Calculated properties

Co1 Ni2 Sn6 [I4/mmm], (001)-plane biaxial strain: -2.4%; TPSS; density of states within about 0.2 eV of the Fermi level 0.365 states/eV per atom
Ba1 Li2 O7 Ta2 [I4/mmm]; SCAN; hole mass (harmonic mean over directions) 1.471 m_e